[r2SCAN meta-GGA] ZnIn2SiN4 (I-42m), (101) surface: surface energy = 1.99 J/m²